Computed values

BrI2Ti in Ama2 | vdW-DF-cx (remark: doubtful: the k-mesh, or the interpolation on it, may be too coarse) | D(E) averaged from about 0.2 eV below to about 0.2 eV above EF 1.183 states/eV per atom | spin polarization P close to the Fermi level 83.38 % | largest on-site spin moment 0.457 μ_B
InSb2Sn in P4/mmm, -1% biaxial strain in the (001) plane | HISS (remark: doubtful: the k-mesh, or the interpolation on it, may be too coarse) | D(E) averaged from about 0.2 eV below to about 0.2 eV above EF 0.433 states/eV per atom | Fermi velocity averaged over the Fermi surface 9.419 10⁵ m/s
NbNi in P4/mmm | r²SCAN | D(E) averaged from about 0.2 eV below to about 0.2 eV above EF 0.905 states/eV per atom | Fermi velocity averaged over the Fermi surface 4.431 10⁵ m/s
Br6KRe in R-3 | SCAN | D(E) averaged from about 0.2 eV below to about 0.2 eV above EF 0.331 states/eV per atom | spin polarization P close to the Fermi level 99.96 % | largest on-site spin moment 1.698 μ_B